First-principles data

gaseous Sb(SH)2, name: bis(sulfanyl)antimony; ωB97M-V//ωB97X-D3(BJ) (remark: not checked against measurements); vertical ionization energy: 7.48 eV; adiabatic ionization energy: 7.33 eV; vertical electron affinity: 1.24 eV; adiabatic electron affinity: 1.85 eV; anion vertical detachment energy: 2.01 eV
gaseous CHI, name: iodomethylene; ωB97M-V//ωB97X-D3(BJ) (remark: a ground state's spin is unsure); vertical ionization energy: 9.13 eV; adiabatic ionization energy: 8.63 eV
gaseous RuI2(CO)2, name: dicarbonyldiiodoruthenium; CCSD(T)//ωB97X-D3(BJ) (remark: not checked against measurements); vertical ionization energy: 8.48 eV; adiabatic ionization energy: 8.47 eV; adiabatic electron affinity: 3.13 eV
gaseous CH2FCH2, name: 2-fluoroethyl radical; B2GP-PLYP-D3(BJ)//ωB97X-D3(BJ) (remark: not checked against measurements); vertical ionization energy: 9.21 eV; adiabatic ionization energy (the cation is rearranged): 7.70 eV; vertical electron affinity: 0.00 eV; adiabatic electron affinity (the anion is in loosely held pieces): 1.83 eV; anion vertical detachment energy (the anion is in loosely held pieces): 3.88 eV
gaseous AlF(NH2), name: amidofluoroaluminium; PBE0-D3(BJ)//ωB97X-D3(BJ) (remark: not checked against measurements); vertical ionization energy: 8.67 eV; adiabatic ionization energy: 7.69 eV; vertical electron affinity: 1.08 eV; adiabatic electron affinity: 1.35 eV; anion vertical detachment energy: 1.64 eV
gaseous Ge(NH2), name: amidogermanium; r2SCAN-D4//ωB97X-D3(BJ) (remark: not checked against measurements); vertical ionization energy: 7.02 eV; adiabatic ionization energy: 6.98 eV; adiabatic electron affinity: 0.35 eV; anion vertical detachment energy: 0.64 eV
gaseous BMe, name: methylboron; ωB97M-V//ωB97X-D3(BJ); vertical ionization energy: 8.85 eV; adiabatic ionization energy: 8.79 eV
gaseous MnBr2, name: manganese dibromide; CCSD(T)//ωB97X-D3(BJ) (remark: not checked against measurements); vertical ionization energy: 10.39 eV; adiabatic ionization energy: 10.42 eV; vertical electron affinity: 1.42 eV; adiabatic electron affinity: 1.44 eV; anion vertical detachment energy: 1.46 eV
gaseous InMe(PH3), name: methyl(phosphine)indium; CCSD(T)//ωB97X-D3(BJ) (remark: not checked against measurements); vertical ionization energy: 7.19 eV; adiabatic ionization energy: 6.91 eV
gaseous VF5, name: vanadium pentafluoride; B2GP-PLYP-D3(BJ)//ωB97X-D3(BJ) (remark: not checked against measurements); vertical ionization energy: 14.91 eV; adiabatic ionization energy: 12.91 eV; vertical electron affinity: 3.38 eV; adiabatic electron affinity: 3.98 eV; anion vertical detachment energy: 4.32 eV
gaseous Sc(SiH3)3, name: tris(silyl)scandium; CCSD(T)//ωB97X-D3(BJ) (remark: not checked against measurements); vertical ionization energy: 8.76 eV; adiabatic ionization energy (the cation is rearranged): 6.48 eV; vertical electron affinity: 1.78 eV; adiabatic electron affinity: 2.12 eV; anion vertical detachment energy: 2.31 eV
gaseous TaCl2(OEt), name: dichloro(ethoxo)tantalum; CCSD(T)//ωB97X-D3(BJ) (remark: not checked against measurements); vertical ionization energy: 6.96 eV; adiabatic ionization energy: 6.86 eV; vertical electron affinity: 0.54 eV; adiabatic electron affinity: 0.78 eV; anion vertical detachment energy: 1.20 eV